r2SCAN predicts that CaO6SrTi2 [Cmcm] has an atomic volume of 11.6 Å3/atom. r2SCAN gives Cu3Mo2O10 [P2_1/c] an atomic volume of 13.8 Å3/atom.